{"compound": "IrFeCuS₄", "space_group": "Imma", "system": "Ir-193 Moessbauer spectrometry", "method": "r2SCAN meta-GGA", "isomeric shift of iridium referred to Ir metal [mm/s]": -0.53}
{"compound": "Nb5SnGe2", "space_group": "I4/mcm", "method": "r2SCAN meta-GGA", "avg. Bader charge (Nb) [e]": 0.70, "avg. Bader charge (Sn) [e]": -1.15, "avg. Bader charge (Ge) [e]": -1.18}
{"compound": "Bi₄NbTi₄", "space_group": "I4/m", "method": "r2SCAN meta-GGA", "Fermi-level DOS including spin-orbit effects [per eV per atom]": 0.65}
{"compound": "ZrCuCsBr₆", "space_group": "C2", "method": "r2SCAN+rVV10", "average Bader volume of Cs [Å3]": 40.0, "average Bader volume of Cu [Å3]": 14.8, "average Bader volume of Zr [Å3]": 12.9, "average Bader volume of Br [Å3]": 38.2}
{"compound": "Ti₄InSe₈", "space_group": "R-3m", "method": "r2SCAN+rVV10", "elastic shear modulus [GPa]": 27.4, "Young's modulus (Y) [GPa]": 64.3, "Poisson's coefficient ν": 0.17, "mass density [g/cc]": 5.02, "bulk modulus −V(∂P/∂V) [GPa]": 26.5, "universal elastic anisotropy index": 2.0}
{"compound": "C₁₃H₁₆N₄O₇", "space_group": "P-1", "method": "r2SCAN+rVV10", "ΔE_f [eV/atom]": -0.43}
{"compound": "Ag₂Pd₆BP", "space_group": "R-3", "method": "r2SCAN meta-GGA", "computed band gap E_g [eV]": 0.00}
{"compound": "CaBi(AsO4)2", "space_group": "I-4", "method": "r2SCAN meta-GGA", "imaginary part of the interband dielectric function at 0.5 eV": 6.9, "imaginary part of the interband dielectric function at 0.75 eV": 9.2, "imaginary part of the interband dielectric function at 1 eV": 7.6, "imaginary part of the interband dielectric function at 1.25 eV": 3.4, "imaginary part of the interband dielectric function at 1.5 eV": 2.1, "imaginary part of the interband dielectric function at 2 eV": 1.5}
{"compound": "La₄CO₃", "space_group": "P2/c", "method": "r2SCAN meta-GGA", "electron occupation of the 2p subshell per oxygen atom": 4.8, "oxygen 2p band centre (filled states only, Fermi level at zero) [eV]": -4.89}
{"compound": "C₈H₁₄O₄", "space_group": "P2₁/c", "method": "HSE06 hybrid DFT", "computed band gap E_g [eV]": 6.98}
{"compound": "SnGa₃Sr₂", "space_group": "Fmmm", "method": "r2SCAN meta-GGA", "plasma frequency [eV]": 2.14, "RMS Fermi velocity [×10⁵ m/s]": 4.50, "ρ·λ [×10⁻¹⁶ Ω m²]": 53.1, "ω_p,min [eV]": 1.84, "maximum plasma frequency [eV]": 2.33, "best-axis ρλ [×10⁻¹⁶ Ω m²]": 46.4}
{"compound": "GaMg₄Y₅", "space_group": "P4/mmm", "method": "r2SCAN meta-GGA", "plasma frequency [eV]": 2.67, "RMS Fermi velocity [×10⁵ m/s]": 3.28, "ρ·λ [×10⁻¹⁶ Ω m²]": 25.0, "ω_p,min [eV]": 2.21, "maximum plasma frequency [eV]": 2.88, "best-axis ρλ [×10⁻¹⁶ Ω m²]": 21.3}